Calculated properties

With r²SCAN + T-matrix and Boltzmann transport, we obtain for Li on In's site in bixbyite In2O3 [Ia-3] (C2-symmetric In site, charge +1, 1 unpaired electron, no free-carrier scattering, 1e20 defects/cm³, 300 K, relaxation-time approximation) (remark: this method missed its lab check on dopants that give free carriers; the defect's scattering is probably a little low; leaves out scattering by the defect's spin or reorientation; rough, as an atom is too loosely held to be harmonic) a 50% accumulation frequency of the lattice thermal conductivity of 1.2 THz and a phonon mean free path ℓ at which the normalised accumulated κ is 50% of 170 nm.
With HSE06 (partly with r²SCAN force constants) + T-matrix and Boltzmann transport, we obtain for Bi on C's site in C [Fd-3m] (neutral, 1 unpaired electron, 1e20 defects/cm³, 300 K, relaxation-time approximation) (remark: the same calculation in r2SCAN missed its lab check; leaves out scattering by the defect's spin or reorientation; from a small supercell, whose images affect the defect strongly) a 50% accumulation frequency of the lattice thermal conductivity of 13 THz and a phonon mean free path ℓ at which the normalised accumulated κ is 50% of 100 nm.